Computed values

At the GW (G0W0@r2SCAN) level, Zn2Sn2As3P (C2, no. 5) shows a calculated min. direct gap of 0.96 eV, a QP weight at the VBM of 0.75, a QP weight at the CBM of 0.77, a calculated E_g (with SOC) of 0.89 eV and a calculated minimum direct band gap with spin-orbit coupling of 0.89 eV.
At the HSE06 hybrid DFT level, CuScOS (P2221, no. 17) shows a calculated min. direct gap of 2.66 eV and a calculated E_g (with SOC) of 2.54 eV.
At the HSE06 hybrid DFT level, NaAgCoBr4 (I-4, no. 82) shows a calculated min. direct gap of 3.66 eV.
At the r2SCAN+U+rVV10 level, K6FeBr8 (I4/mmm) shows a calculated min. direct gap of 3.19 eV.
According to HSE06 hybrid DFT, Sr3CrN3 (Cmcm, no. 63) has a calculated min. direct gap of 1.52 eV.
According to r2SCAN meta-GGA, BaZnOS (barium zinc oxysulfide) (P3m1, no. 156) has a calculated min. direct gap of 2.91 eV.
According to HSE06 hybrid DFT, BaSr2SnSe4 (Imma, no. 74) has a calculated min. direct gap of 2.46 eV, a calculated E_g (with SOC) of 2.41 eV and a calculated minimum direct band gap with spin-orbit coupling of 2.41 eV.
According to HSE06 hybrid DFT, NaGd2RuO6 (P21/c, no. 14) has a calculated min. direct gap of 2.81 eV.
According to HSE06 hybrid DFT, CrV3Sb2(PO4)6 (P1, no. 1) has a calculated min. direct gap of 3.06 eV and a calculated E_g (with SOC) of 3.02 eV.
According to HSE06 hybrid DFT, RbNpI4 (P-1, no. 2) has a calculated min. direct gap of 2.78 eV.
According to HSE06 hybrid DFT, Ti3Pt4Bi4 (I-42m, no. 121) has a calculated min. direct gap of 1.41 eV, a calculated E_g (with SOC) of 0.65 eV and a calculated minimum direct band gap with spin-orbit coupling of 1.30 eV.
At the HSE06 hybrid DFT level, C10H5ClF2N2OS (P-1, no. 2) shows a calculated min. direct gap of 3.65 eV and a calculated E_g (with SOC) of 3.65 eV.
At the r2SCAN+rVV10 level, PdSnTe3 (C2/m, no. 12) shows a calculated min. direct gap of 0.57 eV and a calculated E_g (with SOC) of 0.32 eV.
At the HSE06 hybrid DFT level, LiGe2O2(AsO4) (C2/c) shows a calculated min. direct gap of 4.68 eV and a calculated E_g (with SOC) of 4.67 eV.
At the r2SCAN meta-GGA level, Li3Pu2Cl8 (P-1, no. 2) shows a calculated min. direct gap of 0.16 eV and a calculated E_g (with SOC) of 0.00 eV.
According to HSE06 hybrid DFT, Ti3OCl7 (Cm, no. 8) has a calculated min. direct gap of 2.56 eV.
At the HSE06 hybrid DFT level, BaSnSeS (P63mc, no. 186) shows a calculated min. direct gap of 1.43 eV, a calculated E_g (with SOC) of 1.03 eV and a calculated minimum direct band gap with spin-orbit coupling of 1.22 eV.
At the HSE06 hybrid DFT level, TaNbRh2Sn2 (Pm, no. 6) shows a calculated min. direct gap of 1.49 eV, a calculated E_g (with SOC) of 1.43 eV and a calculated minimum direct band gap with spin-orbit coupling of 1.45 eV.
At the r2SCAN+rVV10 level, C5H10Cl3MoO2 (P-1) shows a calculated min. direct gap of 1.83 eV.
At the HSE06 hybrid DFT level, FrKMnBr4 (P21/m, no. 11) shows a calculated min. direct gap of 4.59 eV and a calculated E_g (with SOC) of 4.53 eV.
According to HSE06 hybrid DFT, KUWO6 (Imma, no. 74) has a calculated min. direct gap of 2.53 eV.
According to r2SCAN+U, Ni2HfGeO6 (R3, no. 146) has a calculated min. direct gap of 3.89 eV and a calculated E_g (with SOC) of 3.82 eV.
At the HSE06 hybrid DFT level, MnInCrO4 (Imma) shows a calculated min. direct gap of 3.44 eV.
According to HSE06 hybrid DFT, CsMgRhCl6 (P312) has a calculated min. direct gap of 3.66 eV and a calculated E_g (with SOC) of 3.60 eV.
At the r2SCAN meta-GGA level, AcMgTcO6 (P312, no. 149) shows a calculated min. direct gap of 1.49 eV and a calculated E_g (with SOC) of 1.34 eV.
According to HSE06 hybrid DFT, Tl2FeCrF6 (I4/mmm, no. 139) has a calculated min. direct gap of 2.72 eV and a calculated E_g (with SOC) of 2.57 eV.
At the HSE06 hybrid DFT level, C16H18O2 (C2/c, no. 15) shows a calculated min. direct gap of 4.56 eV and a calculated E_g (with SOC) of 4.54 eV.
At the HSE06 hybrid DFT level, Mg2Sc3VS8 (R-3m) shows a calculated min. direct gap of 2.12 eV.
According to HSE06 hybrid DFT, RbKSb2S4 (C2) has a calculated min. direct gap of 2.40 eV, a calculated E_g (with SOC) of 2.26 eV and a calculated minimum direct band gap with spin-orbit coupling of 2.26 eV.
At the HSE06 hybrid DFT level, GdOI (P4/nmm, no. 129) shows a calculated min. direct gap of 4.69 eV and a calculated E_g (with SOC) of 4.17 eV.
At the HSE06 hybrid DFT level, C10H9N3O2S2 (P-1) shows a calculated min. direct gap of 2.31 eV and a calculated E_g (with SOC) of 2.30 eV.
At the HSE06 hybrid DFT level, KCuNiF6 (Ima2) shows a calculated min. direct gap of 1.89 eV.